DFT results

RPBE//rev-vdW-DF2 predicts that the Rh(CH2CHCH2)(CO)* → Rh(CO)* + CH2CHCH2* step on Si-terminated RhSi(011), MnP prototype, with b < a < c (remark: only an estimate, as no saddle converged) has an Ea from the adsorbed reactant of 0.36 eV.
RPBE//rev-vdW-DF2 gives the reaction Ru(Me-amd)(CO)* → Ru(Me-amd)* + CO* on Ru(0001) (Me-amd: N,N'-dimethylacetamidinate) (remark: close to its periodic image, so may depend on the cell's size) an Ea from the adsorbed reactant of 0.37 eV.
r2SCAN+rVV10//rev-vdW-DF2 predicts that CHNH2* → CHNH* + H* on Al/Rh-terminated RhAl(110) (remark: the same calculation in rev-vdW-DF2 missed its lab check) has an Ea from the adsorbed reactant of 0.87 eV.
rev-vdW-DF2 gives splitting of Ti(NH2)F4* into TiF4* + NH2* on the mixed nitrogen/titanium-terminated TiN(100) surface (remark: this method missed its lab check) an Ea from the adsorbed reactant of 1.24 eV.
RPBE//rev-vdW-DF2 gives surface decomposition of CH3CH2CH2C* to CH3CH2CHC* + H* on the Si termination of NbSi2(10-12) an Ea from the adsorbed reactant of 1.10 eV.
r2SCAN+rVV10//rev-vdW-DF2 gives the elementary step cyclo[CH(SiI)CHCHCHCH]* → cyclo[CH(Si)CHCHCHCH]* + I* on ScSi(010) (Sc/Si termination, lattice parameters c < a < b) (remark: the same calculation in rev-vdW-DF2 missed its lab check; the path may rise further; a lower path, on which other bonds change too, may exist; the barrier may be far too high, as the path may not begin at the reactant's lowest pose; only an estimate, as no saddle converged) an Ea from the adsorbed reactant of 0.95 eV.
rev-vdW-DF2 predicts that the formation of 2 N* from surface-bound N2 on the (111) facet of Rh with NH already adsorbed at an areal density of 4.0 nm⁻² (1.01 nm² cell) (remark: this method missed its lab check on clean surfaces' barriers) has an Ea from the adsorbed reactant of 2.41 eV, an activation barrier for the back reaction starting from separately adsorbed products of 2.60 eV, a TS energy vs. gas-phase reactant of 1.85 eV and a change in apparent activation energy relative to the clean surface, both measured from the gas phase of 0.30 eV.
optB88-vdW//rev-vdW-DF2 predicts that CpAl(CH3CH(CH2)CH3)(ads) → Al(CH3CH(CH2)CH3)(ads) + Cp(ads) on the Al/Co-terminated (110) surface of CoAl (remark: the same calculation in rev-vdW-DF2 missed its lab check; the program warned about an electronic state) has an Ea from the adsorbed reactant of 0.35 eV.
r2SCAN+rVV10//rev-vdW-DF2 gives surface decomposition of CH3Cl* to CH3* + Cl* on the Al termination of Al3Ta(110) (remark: the same calculation in rev-vdW-DF2 missed its lab check) an Ea from the adsorbed reactant of 0.64 eV and a TS energy vs. gas-phase reactant of 0.27 eV.
rev-vdW-DF2 gives MoN(CO)2* dissociation to MoN(CO)* + CO* on β-Mo2N(001) (Mo/N termination) (remark: this method missed its lab check; the barrier may be far too high, as the path may not begin at the reactant's lowest pose; the saddle is mainly another motion than the bond's breaking) an Ea from the adsorbed reactant of 0.63 eV.
rev-vdW-DF2 gives the reaction SiHCl2* → SiCl2* + H* on Ni(111) (remark: this method missed its lab check; the saddle is mainly another motion than the bond's breaking) an Ea from the adsorbed reactant of 0.06 eV.
r2SCAN+rVV10//rev-vdW-DF2 predicts that the reaction SiH3OC(CH3)(CHC(CH3)(O))* → SiH2OC(CH3)(CHC(CH3)(O))* + H* on Cu(111) (remark: the same calculation in rev-vdW-DF2 missed its lab check; a lower, chelated state may have been missed; it probably has a faster way to split; the top lies below the separated reactants or products) has an Ea from the adsorbed reactant of -0.03 eV.
RPBE//rev-vdW-DF2 gives CH3C(C)CCH2* dissociation to CH3CC* + CH2C* over the Ru/Si-terminated CsCl-type RuSi(110) slab an Ea from the adsorbed reactant of 1.14 eV.
RPBE//rev-vdW-DF2 gives the dissociation step Zn(C2H5)(a) → Zn(a) + C2H5(a) on cobalt (0001) an Ea from the adsorbed reactant of 1.28 eV.
RPBE//rev-vdW-DF2 gives the decomposition of surface-bound SiCl2N(CH3)2 to surface-bound N(CH3)2 and SiCl2 on silicon-terminated C54-TiSi2(111) an Ea from the adsorbed reactant of 0.56 eV.
rev-vdW-DF2 predicts that the dissociation of SiHI2* into SiI2* and H* on the Si-terminated TiSi(210) surface (lattice parameters b < c < a) (remark: this method missed its lab check; a bond is so stretched that an adsorbate may be little more than its pieces; the barrier may be far too high, as the path may not begin at the reactant's lowest pose) has an Ea from the adsorbed reactant of 0.58 eV.